Computed values

We ran r2SCAN+U on Y2MgMnO6 (P21/c) (at 600 K) and found that its phonon frequency below which 50% of the heat is carried for a grain size of 100 nm is 88 cm^-1 and its phonon frequency below which 90% of the heat is carried for a grain size of 100 nm is 337 cm^-1.
We ran DFT-r2SCAN on antifluorite magnesium plumbide (at T = 300 K) and found that its phonon frequency below which 50% of the heat is carried for a grain size of 100 nm is 58 cm^-1 and its phonon frequency below which 90% of the heat is carried for a grain size of 100 nm is 186 cm^-1.
We ran DFT-r2SCAN on CaHf(AsO$_4$)$_2$ (No. 119) (at T = 300 K) and found that its phonon frequency below which 50% of the heat is carried for a grain size of 100 nm is 84 cm^-1 and its phonon frequency below which 90% of the heat is carried for a grain size of 100 nm is 250 cm^-1.
We ran DFT-r2SCAN on stillwellite-type barium borophosphate (at T = 300 K) and found that its phonon frequency below which 50% of the heat is carried for a grain size of 100 nm is 76 cm^-1 and its phonon frequency below which 90% of the heat is carried for a grain size of 100 nm is 611 cm^-1.
We ran DFT-r2SCAN on TiGe2O6 (C2/c) (at 300 K) and found that its phonon frequency below which 50% of the heat is carried for a grain size of 100 nm is 98 cm^-1 and its phonon frequency below which 90% of the heat is carried for a grain size of 100 nm is 306 cm^-1.
We ran r2SCAN+rVV10 on HfZrS6 (Pm) (at 600 K) and found that its phonon frequency below which 50% of the heat is carried for a grain size of 100 nm is 68 cm^-1 and its phonon frequency below which 90% of the heat is carried for a grain size of 100 nm is 165 cm^-1.
When Na$_8$SnSb$_4$ (No. 227) (at T = 300 K) is calculated with r2SCAN+rVV10, the phonon frequency below which 50% of the heat is carried for a grain size of 100 nm is 28 cm^-1 and the phonon frequency below which 90% of the heat is carried for a grain size of 100 nm is 90 cm^-1.
We ran DFT-r2SCAN on Ta$_4$Ir$_5$Sb$_5$ (No. 82) (at T = 300 K) and found that its phonon frequency below which 50% of the heat is carried for a grain size of 100 nm is 68 cm^-1 and its phonon frequency below which 90% of the heat is carried for a grain size of 100 nm is 142 cm^-1.
We ran r2SCAN+U on Na$_4$CoTeO$_6$ (No. 13) (at T = 600 K) and found that its phonon frequency below which 50% of the heat is carried for a grain size of 100 nm is 69 cm^-1 and its phonon frequency below which 90% of the heat is carried for a grain size of 100 nm is 250 cm^-1.
We ran DFT-r2SCAN on Gd$_7$O$_{12}$ (No. 148) (at T = 600 K) and found that its phonon frequency below which 50% of the heat is carried for a grain size of 100 nm is 52 cm^-1 and its phonon frequency below which 90% of the heat is carried for a grain size of 100 nm is 148 cm^-1.
We ran r2SCAN+rVV10 on Al$_2$GeTe (No. 122) (at T = 600 K) and found that its phonon frequency below which 50% of the heat is carried for a grain size of 100 nm is 60 cm^-1 and its phonon frequency below which 90% of the heat is carried for a grain size of 100 nm is 108 cm^-1.
We ran r2SCAN+rVV10 on Ba3Se2S (P-3m1) (at 600 K) and found that its phonon frequency below which 50% of the heat is carried for a grain size of 100 nm is 57 cm^-1 and its phonon frequency below which 90% of the heat is carried for a grain size of 100 nm is 93 cm^-1.